First-principles data

1. Al2GaInSb4 [Cm, No. 8]: DFT-LDA (remark: doubtful: the gap is so narrow that the bands may be inverted) hole mass (harmonic mean over directions) 0.060 m_e
2. WTa2Hf2C5 [Imm2, No. 44]: RPBE (remark: doubtful: it includes the strain energy of another functional's geometry) formation energy -0.63 eV per atom
3. Ge3Si3N8 [P-6, No. 174], In atom occupying a Si lattice site, 1 in 6: HSE06+D3(BJ) (remark: doubtful) net spin moment of the cell 0.999 μB
4. Si2CGe [P-4m2, No. 115], neutral Ge vacancy, 32-atom cell: GGA-PBEsol mean outward shift of the defect site's first shell of neighbours -0.441 Å, largest shift of a host atom 0.563 Å